Simulation summary

Crystal	Space group	System	Functional	Remark	Result
Pd8AuIn2	Immm	-	r²SCAN+SOC	-	DOS near EF (about ±0.4 eV) 0.553 states/eV per atom
trigonal NbW₃S₆Se₂	P3m1	point defect Cl_Se (site 2 of 2), 1 in 8	r²SCAN+D3(BJ)	-	DOS near EF (about ±0.4 eV) 0.286 states/eV per atom
Pd2Se3	R-3c	neutral Pd-on-Se antisite, 30-atom cell	LDA	-	DOS near EF (about ±0.4 eV) 0.540 states/eV per atom
NbW6Mo	P4/mmm	neutral Mo vacancy, 32-atom cell	r²SCAN+D3(BJ)+SOC	-	DOS near EF (about ±0.4 eV) 0.448 states/eV per atom
tetragonal Fe₄Co₂SnSi	P4̄m2	-	r²SCAN	-	DOS near EF (about ±0.4 eV) 0.625 states/eV per atom; degree of spin polarisation around EF -38.96 %; maximum local spin moment 2.955 μB
triclinic ZrTi₂V₃C₆	P1̄	point defect Va_C[0] (next to 2 Ti, 3 V and 1 Zr), 24-atom cell	HSE	-	DOS near EF (about ±0.4 eV) 0.314 states/eV per atom
CrPd6In	P4/mmm	neutral Pd-on-In antisite, 32-atom cell	HSE	-	DOS near EF (about ±0.4 eV) 0.533 states/eV per atom; degree of spin polarisation around EF -21.08 %; total spin magnetic moment of the cell 2.052 μB; maximum local spin moment 3.591 μB
W2FeB2	P4/mbm	Al substituting for B, 1 in 12	r²SCAN	-	DOS near EF (about ±0.4 eV) 0.421 states/eV per atom; degree of spin polarisation around EF -4.85 %; total spin magnetic moment of the cell 13.31 μB; maximum local spin moment 2.136 μB
tetragonal Zr₂CuS₄	I4₁/amd	-	GFN1-xTB (tight binding)	-	DOS near EF (about ±0.4 eV) 1.757 states/eV per atom
tetragonal Ti₂TaNbCo₁₂	P4/mmm	point defect Ag_Ti, 1 in 4	MGGAC	-	DOS near EF (about ±0.4 eV) 0.657 states/eV per atom; degree of spin polarisation around EF -80.99 %; total spin magnetic moment of the cell 21.4 μB; maximum local spin moment 1.421 μB
Ta2Mn3Ge	R-3m	neutral Mn vacancy, 24-atom cell	GGA-PBEsol	-	DOS near EF (about ±0.4 eV) 1.037 states/eV per atom; degree of spin polarisation around EF 30.04 %; total spin magnetic moment of the cell 8.615 μB; maximum local spin moment 1.049 μB
tetragonal Ca₂Cu₃ZnGa₄	P4̄m2	point defect Sn_Ga (site 3 of 3), 1 in 16	r²SCAN+SOC	doubtful: the cells may differ in a second way, such as a distortion that only some of them made, so their differences needn't come from the stated change	DOS near EF (about ±0.4 eV) 0.381 states/eV per atom
TiAl3-type Pd3In	I4/mmm	Ge substituting for In, 1 in 8	HSE	-	DOS near EF (about ±0.4 eV) 0.280 states/eV per atom
TaRuB	Pmma	Nb substituting for Ta (11-fold site), 1 in 12	HSE	doubtful: the cells may differ in a second way, such as a distortion that only some of them made, so their differences needn't come from the stated change	DOS near EF (about ±0.4 eV) 0.291 states/eV per atom
tetragonal CaPdRuGe₂	I4̄m2	point defect Geᵢ[0], 25-atom cell	r²SCAN+SOC	-	DOS near EF (about ±0.4 eV) 0.432 states/eV per atom
ZrWMo2S8	P3m1	La substituting for Zr, 1 in 4	rev-vdW-DF2	-	DOS near EF (about ±0.4 eV) 0.118 states/eV per atom
L12 PdCu₃	-	point defect Mg_Pd, 1 in 8	LDA (VWN)	doubtful	DOS near EF (about ±0.4 eV) 0.315 states/eV per atom
trigonal Hf₂ZrC₂N	P3m1	point defect Nb_Hf (next to 3 C and 3 N), 1 in 8	r²SCAN+SOC	-	DOS near EF (about ±0.4 eV) 0.198 states/eV per atom
cubic MoRh₇	Fm3̄m	point defect Mo_Rh[0] (next to 2 Mo and 10 Rh), 32-atom cell	GGA-PBEsol	-	DOS near EF (about ±0.4 eV) 1.068 states/eV per atom
MgIrNiGa	F-43m	Ca substituting for Mg, 25% Ca	HSE	-	DOS near EF (about ±0.4 eV) 0.310 states/eV per atom
IrAl3	P63/mmc	Ta substituting for Ir, 5.56% Ta	r²SCAN	-	DOS near EF (about ±0.4 eV) 0.169 states/eV per atom
Sc8C5	C2/m	neutral Sc vacancy (site 3 of 3), 26-atom cell	GGA-PBEsol	-	DOS near EF (about ±0.4 eV) 0.470 states/eV per atom
tetragonal PdZnIn₄	P4/mmm	point defect Tl_In, 1 in 16	r²SCAN+SOC	-	DOS near EF (about ±0.4 eV) 0.320 states/eV per atom
trigonal SrMgAu₂Ga₂	P3̄m1	point defect Sn_Mg, 1 in 9	HSE	-	DOS near EF (about ±0.4 eV) 0.331 states/eV per atom